formula; symmetry; system; theory; remark; result
beta-Ga2O3; C2/m, No. 12; Ca–vacancy defect pair (CaGa–VO), with the O site 3-coordinated by Ga (⟨d⟩ = 1.91 Å) and the Ga site 6-coordinated by O (⟨d⟩ = 2.00 Å), net spin moment 1 μ_B at q = +2, 0 μ_B at q = +1, q = +2 metastable; r2SCAN meta-GGA; "one charge would lose its carrier to a band; the host also self-traps holes; such barriers missed their lab check, and real ones can be far lower"; ΔEb for hole capture, q = +1 (classical, from potential energy curves along the configuration coordinate) 0.32 eV
alpha-quartz SiO2; P3221, No. 154; vacancy–H defect pair (V_Si–H_i), m = 1 μB (q = 0) and 0 μB (q = -1), metastable geometry for q = 0 and -1; HSE06 hybrid DFT; such barriers missed their lab check, and real ones can be far lower; "classical activation energy for electron capture at charge 0, from the CC diagram 2.18 eV; Marcus barrier for electron capture in charge state 0 1.84 eV; hole capture barrier from Marcus theory (initial charge state -1) 0.30 eV"